DFT results

1. wurtzite gallium mononitride, calcium-manganese pair (Ca_Ga–Mn_Ga), charge -1, spin 2, about Cs symmetry, nucleus: N with 1 Mn at 1.87 Å, 2 Ga at 1.91 Å and 1 Ca at 2.26 Å, 1.87 Å from the atom with the most spin: r2SCAN on HSE06 geometries (remark: in a test radical the isotropic part was over 25% off the all-electron value) isotropic hyperfine parameter A_iso of ¹⁴N 0.26 MHz, nitrogen-14 anisotropic hyperfine parameter (A∥ − a)/2 -1.84 MHz
2. hexagonal boron nitride, aluminum-beryllium pair (Al_B–Be_B), at the measured lattice, charge +1, spin 1, about C1 symmetry, nucleus: N with 2 B at 1.42 Å and 1 Be at 1.55 Å, 2.54 Å from the atom with the most spin: HSE06 isotropic hyperfine parameter A_iso of ¹⁴N 5.47 MHz, nitrogen-14 anisotropic hyperfine parameter (A∥ − a)/2 3.27 MHz, ¹⁴N NQCC -1.85 MHz, EFG asymmetry parameter η 0.64, spin-up minus spin-down electron count in the atom's Voronoi cell 0.133 electrons, l = 0 projected spin population in the atom's PAW sphere 0.006 electrons
3. wurtzite aluminium nitride (P6₃mc), lithium-scandium pair (Li_Al–Sc_Al), charge +1, spin 3/2, about Cs symmetry, nucleus: N with 2 Al at 1.86 Å, 1 Li at 1.99 Å and 1 Sc at 2.03 Å, 3.28 Å from the atom with the most spin: DD-PBE0 on HSE06 geometries isotropic hyperfine parameter A_iso of ¹⁴N 6.26 MHz, nitrogen-14 anisotropic hyperfine parameter (A∥ − a)/2 3.05 MHz, ¹⁴N NQCC 1.73 MHz, spin-up minus spin-down electron count in the atom's Voronoi cell 0.264 electrons
4. sinoite (disilicon dinitride oxide), boron-carbon pair (B_Si–C_N), charge -1, spin 1/2, about C1 symmetry, nucleus: N with 3 Si at 1.72 to 1.73 Å, 2.83 Å from the atom with the most spin: r2SCAN on HSE06 geometries (remark: in a test radical the isotropic part was over 25% off the all-electron value) isotropic hyperfine parameter A_iso of ¹⁴N 8.69 MHz, nitrogen-14 anisotropic hyperfine parameter (A∥ − a)/2 1.61 MHz
5. ordered Hf₀.₅Zr₀.₅O₂ (Pc), nitrogen-tantalum pair (N_O–Ta_Hf), polar orthorhombic phase, Hf and Zr in alternate (001) planes, charge +1, spin 1/2, on the O site with 2 Hf and 1 Zr at a mean 2.11 Å, about C1 symmetry, nucleus: N with 1 Ta at 2.00 Å, 1 Hf at 2.25 Å and 1 Zr at 2.28 Å, part of the defect and with the most spin: HSE06 (remark: this charge is never the stable one) isotropic hyperfine parameter A_iso of ¹⁴N 21.1 MHz, nitrogen-14 anisotropic hyperfine parameter (A∥ − a)/2 36.9 MHz, ¹⁴N NQCC 5.58 MHz, EFG asymmetry parameter η 0.08, spin-up minus spin-down electron count in the atom's Voronoi cell 0.830 electrons, l = 0 projected spin population in the atom's PAW sphere 0.018 electrons
6. monoclinic zirconium(IV) oxide (P2₁/c), germanium-nitrogen pair (Ge_Zr–N_O), charge 0, spin 1/2, on the O site with 3 Zr at a mean 2.09 Å, about C1 symmetry, nucleus: N with 1 Ge at 1.93 Å and 2 Zr at 2.25 to 2.28 Å, part of the defect and with the most spin: r2SCAN on HSE06 geometries (remark: this charge is never the stable one; in a test radical the isotropic part was over 25% off the all-electron value) isotropic hyperfine parameter A_iso of ¹⁴N 51.1 MHz, nitrogen-14 anisotropic hyperfine parameter (A∥ − a)/2 38.9 MHz
7. beta-trisilicon tetranitride, mercury incorporated on the silicon sublattice (Hg_Si), charge +1, spin 3/2, about C1 symmetry, nucleus: N with 2 Si at 1.74 Å and 1 Hg at 2.13 Å, with the most spin: DD-PBE0 on HSE06 geometries (remark: the ground state is unsure) isotropic hyperfine parameter A_iso of ¹⁴N 11.0 MHz, nitrogen-14 anisotropic hyperfine parameter (A∥ − a)/2 11.6 MHz, ¹⁴N NQCC 4.02 MHz, spin-up minus spin-down electron count in the atom's Voronoi cell 0.795 electrons
8. α-aluminum(III) oxide, nitrogen-zinc pair (N_O–Zn_Al), charge +1, spin 1/2, about C1 symmetry, nucleus: N with 1 O at 1.42 Å, 2 Al at 1.94 to 2.03 Å and 1 Zn at 2.22 Å, part of the defect and with the most spin: r2SCAN on HSE06 geometries (remark: this charge is never the stable one; in a test radical the isotropic part was over 25% off the all-electron value) isotropic hyperfine parameter A_iso of ¹⁴N 51.4 MHz, nitrogen-14 anisotropic hyperfine parameter (A∥ − a)/2 38.3 MHz
9. 3C-carborundum, boron-nitrogen pair (B_C–N_C), 3C polytype, charge +1, spin 1/2, about Cs symmetry, nucleus: N with 4 Si at 1.88 to 1.92 Å, part of the defect, 3.11 Å from the atom with the most spin: PBEsol on HSE06 geometries isotropic hyperfine parameter A_iso of ¹⁴N -0.42 MHz, nitrogen-14 anisotropic hyperfine parameter (A∥ − a)/2 0.03 MHz, ¹⁴N NQCC -0.35 MHz, spin-up minus spin-down electron count in the atom's Voronoi cell -0.001 electrons
10. HfO2 (Pca21), N on O's site next to Si on Hf's site, charge 0, spin 1/2, on the O site with 3 Hf at a mean 2.10 Å, about C1 symmetry, nucleus: N with 1 Si at 1.83 Å and 2 Hf at 2.24 to 2.29 Å, part of the defect and with the most spin: r2SCAN on HSE06 geometries (remark: this charge is never the stable one; the electron may be partly the host's own; in a test radical the isotropic part was over 25% off the all-electron value) isotropic hyperfine parameter A_iso of ¹⁴N 51.3 MHz, nitrogen-14 anisotropic hyperfine parameter (A∥ − a)/2 38.7 MHz